At the r2SCAN+rVV10 level, the reaction Si-O + HCl → Si-Cl + H-O of one molecule with one Si-O bond in SiO2 glass with six Si atoms per OH group (represented by Si36O75H6) (mean of representative bonds, n = 3) (remark: barely checked against measurements; the glass is a bond-switching model; probably about 0.2 eV too low, to judge by coupled cluster on molecules; at some sites the attacked bond doesn't fully break; at some sites it includes a lasting rearrangement of the glass) shows a TS energy (relative to the isolated molecule and bare glass) of 1.61 eV. At the r2SCAN-D4/SMD//B3LYP-D4 level, the aqueous-phase HCl attack that cleaves the Sn–O bond of the Sn-silicate model cluster Sn(OH)3-OSi(OH)3 (3 extra explicit H2O, [preassociated etchant] = 1 M, via initial coordination of the entering group to the metal) (remark: this method missed its lab check; the metal has fewer neighbors than in many solids, so may react far more easily than its film; the metal may hold too few waters; ωB97M-V's barriers on metals are below measured ones; forms with a further bridge, which can be much lower, were left out) shows a Gibbs energy of activation at 25 °C taken as the largest increase from the reactants or any preceding minimum of 45.8 kJ/mol and a log10 k (Eyring, per bond, k in s⁻¹, 25 °C, 1 M preassociated etchant) of 4.8.